Computed values

Formula	Functional	O coverage [ML]
O/W(110) system after a total O2 exposure of 1000 L at T = 350 K	kinetic Monte Carlo on the mean of r2SCAN and BEEF-vdW	1
oxygen on a monolayer of Rh on Ir(111), after 3 L of O2 at 400 K	kinetic Monte Carlo on PET-MAD (a learned potential)	0.51
surface oxygen on a monolayer Pt film on Ru(0001) after 1 × 10⁻⁶ Torr·s of O2 at 350 K	kinetic Monte Carlo on BEEF-vdW (VASP)	0.00
O/Zr(0001) system after a total O2 exposure of 1 L at T = 400 K	kinetic Monte Carlo on BEEF-vdW (VASP)	0.24
O/Ru(0001) system after a total O2 exposure of 3 L at T = 300 K	kinetic Monte Carlo on the mean of r2SCAN and BEEF-vdW	0.34
surface oxygen on a monolayer Pd film on Au(111) after 1 × 10⁻⁶ Torr·s of O2 at 400 K	kinetic Monte Carlo on PET-MAD (a learned potential)	0.31
O/Ir(111) system after a total O2 exposure of 100 L at T = 300 K	kinetic Monte Carlo on PET-MAD (a learned potential)	0.67